Calculated properties

| compound | case | theory | remark | Bader charge of the reacting Si atom at the transition state [e] | Bader charge of the reacting C atom at the transition state [e] | Bader charge of the reacting O atom at the transition state [e] | Bader charge of the reacting H atom at the transition state [e] |
|---|---|---|---|---|---|---|---|
| a-SiO$_2$ with 4.1 Si-CH$_3$ groups/nm² | etch step (*O)2Si(CH3)2 + H2O(g) → (*O)2Si(CH3)(OH) + CH4(g) (H2O replacing CH3), at the Si that starts bonded to O at 1.64, O at 1.65, C at 1.84 and C at 1.85 Å, whose 1.85 Å bond breaks, 1.45 nm² cell | r2SCAN+rVV10 | one patch of a glass that a learned potential made; one site of one small amorphous model; charges from the smooth valence density | 3.05 | -0.64 | -1.38 | 0.46 |